Computed values

According to r²SCAN, Zr₃Ti₆SbO₂₀ (P1) has a bulk modulus of 174 GPa.
According to r²SCAN, Hf₂TiO₃N₂ (Cmc2₁) has a bulk modulus of 195 GPa.